Computed values

Zn₂GeTe₄ (#121), ε_[100] = +1.5%, uniaxial by B3PW91 -> computed bandgap 1.7 eV